Computed values

Formula, Case, Theory, Remark, Result
bare α-Al2O3(0001), "ordered monolayer of the amine C6H7N (R-NH2 → RNH2*, R = phenyl), 2.56 molecules per nm², 1 per cell", rev-vdW-DF2, not checked against measurements, "ΔE_rxn per molecule (vs uncoated surface + gas, negative if favourable) -1.86 eV; reaction energy per unit area relative to the uncoated surface and gas-phase molecules (negative = favorable) -4.8 eV/nm²"
(110) face of bare tungsten, "ordered monolayer of the carboxylic acid C3H6O2 (R-COOH → RCOO* + ½ H2, R = ethyl), 3.54 molecules per nm², 1 per cell", BEEF-vdW on rev-vdW-DF2 geometries, "not checked against measurements; a carboxylate has bent over, and binds through its carbon too", "ΔE_rxn per molecule (vs uncoated surface + gas, negative if favourable) -1.60 eV"
(110) face of bare molybdenum, "ordered monolayer of the thiol C2H6S (R-SH → RS* + ½ H2, R = ethyl), 4.77 molecules per nm², 1 per cell", rev-vdW-DF2, not checked against measurements, "ΔE_rxn per molecule (vs uncoated surface + gas, negative if favourable) -2.55 eV; reaction energy per unit area relative to the uncoated surface and gas-phase molecules (negative = favorable) -12.2 eV/nm²; bare-substrate work function 4.85 eV"
β-Si3N4(0001) with surface densities of 6.0 nm⁻² for OH and 6.0 nm⁻² for NH, "ordered monolayer of the silanetriol C4H12O3Si (O-H* + R-Si(OH)3 → O-Si(OH)2R* + H2O, R = butyl), 2 molecules per nm², 1 per cell", optB88-vdW on rev-vdW-DF2 geometries, not checked against measurements; the silanes aren't cross-linked, "ΔE_rxn per molecule (vs uncoated surface + gas, negative if favourable) -1.13 eV"
bare Ru(0001), "ordered monolayer of the carboxylic acid C11H5F17O2 (R-COOH → RCOO* + ½ H2, R = 1H,1H,2H,2H-perfluorodecyl), 3.17 molecules per nm², 2 per cell", r2SCAN+rVV10 on rev-vdW-DF2 geometries, not checked against measurements, "ΔE_rxn per molecule (vs uncoated surface + gas, negative if favourable) -2.29 eV; bare-substrate work function 5.17 eV"
bare Co(0001), "ordered monolayer of the thiol C12H23F3S (R-SH → RS* + ½ H2, R = 12,12,12-trifluorododecyl), 3.81 molecules per nm², 1 per cell", BEEF-vdW on rev-vdW-DF2 geometries, not checked against measurements, "ΔE_rxn per molecule (vs uncoated surface + gas, negative if favourable) -1.98 eV; bare-substrate work function 5.14 eV"
bare (100)-oriented TiN surface, "ordered monolayer of the thiol C4H10S (R-SH → RS* + ½ H2, R = butyl), 4.48 molecules per nm², 2 per cell", optB88-vdW on rev-vdW-DF2 geometries, not checked against measurements, "ΔE_rxn per molecule (vs uncoated surface + gas, negative if favourable) -1.63 eV"
bare monoclinic WO3(001), "ordered monolayer of the thiol C8H18S (R-SH → RS* + H*, R = octyl, H* on a surface anion), 1.84 molecules per nm², 1 per cell", rev-vdW-DF2, "not checked against measurements; protons moved, so the layer isn't quite the equation's product", "ΔE_rxn per molecule (vs uncoated surface + gas, negative if favourable) -1.47 eV; reaction energy per unit area relative to the uncoated surface and gas-phase molecules (negative = favorable) -2.7 eV/nm²"